Simulation summary

At the LAK with a full core hole on r2SCAN geometries level, an O atom (neighbours Ga at 1.90 Å (which has 4 O), In at 2.11 Å (5 O), In at 2.21 Å (6 O), Zn at 2.25 Å (5 O); 3.72 Å from the defect) at an O vacancy (charge 0; the missing O was bonded to 2 In, 1 Ga and 1 Zn; nearest metals Ga at 2.2 Å, Zn at 2.2 Å, In at 2.3 Å, In at 2.6 Å and In at 3.0 Å) in non-crystalline In–Ga–Zn oxide with [In]:[Ga]:[Zn] = 2:1:1 (broadened by 1 eV, energy scale aligned to the experimental peak of ZnO) (remark: not checked against measurements; a learned potential made the glass; includes a lasting rearrangement of the glass) shows an oxygen K-edge photoabsorption cross section at peak 1 of 3 of 1.01 Mb, an O K-edge XAS peak cross-section (peak 2 of 3) of 0.84 Mb and a maximum cross-section of the 3rd of 3 peaks in the O K-edge absorption spectrum of 0.45 Mb.
At the r²SCAN level, the Bi_In defect in zinc-blende indium phosphide (charge 0, atom: In with 4 P at 2.54 to 2.56 Å, 4.2 Å from the defect) shows a ground-state Bader charge of In of 0.82 e and an In Bader charge variation ΔQ with respect to the perfect lattice of 0.00 e.
According to TASK, an oxygen vacancy close to the interface between nitrided SiO₂ and Si(001) (Δz = 0.9 Å into Si from interface 1, site with coordination 2 (all Si)) (remark: one site in one model; one charge is only metastable; the same calculation in HSE06 missed its lab check) has a defect level (0/-1) above EV of silicon of 2.96 eV, a defect level (0/-2) above EV of silicon of 2.18 eV and a defect level (-1/-2) above EV of silicon of 1.41 eV.
At the RPBE//r2SCAN+rVV10 level, the reaction Ca* + pyridine(g) → Ca(py)* (py = pyridine) at a top Ca atom (originally bonded to 7 F) on CaF₂(111) surface (in-plane supercell area: 1.52 nm2) (remark: not checked against measurements) shows a reaction energy ΔE for taking up the ligand of -0.13 eV.
At the r²SCAN level, an O atom (bonded to 4 In; 3.69 Å from the defect) at an O vacancy holding one H (charge +1; as H on metal; the missing O was bonded to 2 In and 1 Ga; nearest metals Ga at 1.9 Å, In at 2.1 Å, In at 2.7 Å, In at 3.3 Å and In at 3.5 Å) in amorphous In-Ga oxide (In:Ga = 2:1) (remark: not checked against measurements; a learned potential made the glass; without the cell's charged background, about 0.2 eV higher per unit of positive charge; with the core hole its sign may differ) shows an initial-state ΔBE(O 1s) vs. the O mean in the defect-free film of 0.07 eV and an O 1s binding energy shift without final-state effects, relative to the same atom in the absence of the defect of 0.03 eV.
At the r²SCAN level, a Zn atom (bonded to 5 O; to 4 O without the defect; 2.52 Å from the defect) at an O vacancy holding two H (charge +2; as one H on metal and a hydroxyl; the missing O was bonded to 3 In and 1 Ga; nearest metals Ga at 1.8 Å, In at 2.2 Å, In at 2.5 Å, In at 2.8 Å and In at 3.6 Å) in non-crystalline In–Ga–Zn oxide with [In]:[Ga]:[Zn] = 10:1:1 (remark: such values missed their lab check; a learned potential made the glass; includes a lasting rearrangement of the glass; the sign means little, as η is near 1) shows a ⁶⁷Zn NQCC (C_Q) of 17.1 MHz and an EFG tensor asymmetry of 0.96.
According to r2SCAN ΔSCF on r2SCAN+rVV10 geometries, a surface O atom (bonded to 2 Zr, and to Al of the adsorbate; 0.2 Å below the adsorbate-free surface's top heavy atom) beside the adsorbed product of the step O-H* + AlMe2(OiPr) → O-AlMe(OiPr)* + CH4 on surface-hydroxylated m-ZrO₂(001) (7.5 OH_br/nm²) (coverage 0.93 × 10¹⁴ cm⁻²) (remark: its lab check passed, but had no case like this; the product may have lower forms) has an O 1s core-level binding energy (CLBE, from the surface's pre-adsorption vacuum level, aligned to one measured peak) of 535.44 eV, an O 1s chemical shift referenced to the substrate's own O 1s line of 0.42 eV, an O 1s initial-state shift vs. the substrate line of -0.01 eV and a ΔBE_final(O 1s) vs. substrate peak of 0.43 eV.
At the HSE06 on r2SCAN geometries level, an O atom (bonded to 1 In, 1 Ga and 2 Zn at 1.88 to 2.23 Å) in non-crystalline In–Ga–Zn oxide with [In]:[Ga]:[Zn] = 5:1:6 (defect-free quenched configuration #5) (remark: such values missed their lab check; a learned potential made the glass) shows a ¹⁷O C_Q of 1.80 MHz.
At the optB88-vdW//rev-vdW-DF2 level, the reaction Ni(CH2CHCH2)2* → Ni(CH2CHCH2)* + CH2CHCH2* on Ni-terminated δ-Ni2Si(100) (axes b < a < c) (remark: the same calculation in rev-vdW-DF2 missed its lab check) shows a transition-state energy relative to the adsorbed reactant of 0.35 eV.
At the r2SCAN+rVV10 level, a 5-atom Fe cluster on Cu(100) (lowest form found, unreacted with the surface) (remark: this method missed its lab check) shows an Eb/n relative to isolated adatoms (positive = attractive) of 0.65 eV, a detachment energy of one atom to an isolated adatom of 0.74 eV, an energy per atom relative to the bulk metal of 1.06 eV, a binding energy per atom relative to free atoms (positive = bound) of 3.83 eV and an energy required to break up into separate 3- and 2-atom clusters on the surface of 1.17 eV.
At the LAK on r2SCAN geometries level, Y-doped cubic SrTiO₃ (Pm-3m) with 12.5% of the Sr sites substituted (2.1×10²¹ cm⁻³) (periodic dopants in charge state q = 0, undoped lattice parameters from r2SCAN, w/o SOC) (remark: the same calculation in HSE06 missed its lab check; forms that distort the whole host were lower) shows a Fermi level position above the VBM of 2.918 eV, an electron optical effective mass of 0.850 m_e and a bare plasma frequency ωp of 1.84 eV.
At the HISS level, a substitutional vanadium impurity at the titanium site in tetragonal STO in I4/mcm (total magnetic moment 0 μB for q = +1 and 1 μB for q = 0) (remark: the carrier changes its orbital on the way; depends on the cell's size; may include a distortion of the host itself; from an extrapolated curve; such barriers missed their lab check, and real ones can be far lower) shows a classical activation energy for electron capture at charge +1, from the CC diagram of 0.16 eV.